[PBE] InGa3Al2As6 in P3m1, point defect Pb_Ga (site 1 of 3), 1 in every 12 substituted (remark: doubtful): total spin magnetic moment of the cell = 0.407 μ_B, highest spin moment of any atom = 0.040 μ_B
[PBEsol] Ti4Al2CN (10-10) in P-3m1, 13.0 Å thick film: work function Φ = 3.81 eV
[PET-MAD-S 1.6 (machine-learned potential)] In4GaSb5 in Cm: bulk modulus B0 = 44 GPa
[WC] Li4Zn4AsP3 in P-43m: directionally averaged hole effective mass (harmonic mean) = 0.182 mₑ
[PBEsol] Sr2TiMnO6 in Fm-3m, point defect V_Ti^0, 40 atoms per supercell (remark: not the ground state): total spin magnetic moment of the cell = 7.999 μ_B, highest spin moment of any atom = 2.413 μ_B
[LDA] wurtzite MgTe in P63mc, (10-10) surface, 4.0 Å film (remark: doubtful: it includes the strain energy of another functional's geometry): specific surface energy = 0.35 J m⁻²
[PBE] ordered Hf0.5Zr0.5N in P4/mmm, point defect V_N^0 (next to 4 Hf and 2 Zr), 32 atoms per supercell: density of states N(E) averaged over approximately EF ± 0.4 eV = 0.343 states/eV per atom
[r2SCAN] ordered In0.2Ga0.4Al0.4As (0 1 0) in Cm, 4.1 Å thick film: conduction band minimum below the vacuum level = 3.57 eV
[PBEsol] cadmium tin diphosphide in P3m1: lowest q = 0 optical phonon frequency ν_opt (minus sign if imaginary) = 44.04 cm^-1
[r2SCAN] ordered Ta0.5Nb0.5N in P-6m2, point defect V_Nb^0, 36-atom cell, μi = μi(pure element) (remark: doubtful: it includes the strain energy of another functional's geometry): defect formation enthalpy ΔHf = 3.53 eV
[LDA] TaNb2Co8Ni in Pmm2, point defect Mn_Co (site 4 of 8), dopant: Mn, 6.25% (remark: doubtful): total spin magnetic moment of the cell = 2.897 μ_B
[RPBE] InY2AlN4 in P3m1: theoretical direct band gap = 1.326 eV
[r2SCAN+D3(BJ)-ATM+SOC] SrCaHgSn in I-4m2: cell volume per atom = 29.5 Å³/atom
[PET-OMat-S (machine-learned potential)] La2CeIr9 in R3m: cell volume per atom = 18.5 Å³/atom
[PET-MAD-S 1.6+D3(BJ) (machine-learned potential)] ZrCl4 in P2/c: formation enthalpy = -2.16 eV per atom [experimental value: formation enthalpy -2.0325 eV/atom (polycrystal, 298.15 K, chlorination calorimetry)]
[PBE] ordered TaAs0.5P0.5 (0 1 0) in Imm2, 5.1 Å thick film: specific surface energy = 2.57 J m⁻²
[HSE06@PBE] ordered WSe1.5Te0.5 in C2/m: theoretical bandgap = 1.15 eV
[HSE06] YCN in C2/m, (010) surface, 7.4 Å film: theoretical direct band gap = 1.140 eV
[PBEsol] CuPt-type In0.5Ga0.5As: lattice parameter a = 4.155 Å, lattice parameter c = 20.46 Å
[PBEsol] zinc-blende aluminium nitride, point defect Mg_Al, 1 in every 16 substituted: substitutional energy = 3.44 eV
[PBEsol] Ta2Nb3CN4 in Cm, neutral Nb vacancy (next to 2 C and 4 N), 30-atom cell: mean outward relaxation of the nearest neighbours around the defect = 0.136 Å, maximum atomic displacement in the host lattice = 0.162 Å
[r2SCAN] wurtzite AlP in P63mc, (10-10) surface, 6.7 Å film: specific surface energy = 0.89 J m⁻²
[PBEsol] Ge15P in R-3m, close pair (remark: doubtful): pair interaction energy E_int (negative values indicate attraction) = -0.050 eV
[PBE] Mg2Pb3SnS6 in P3m1: lattice parameter a = 4.027 Å, lattice parameter c = 20.14 Å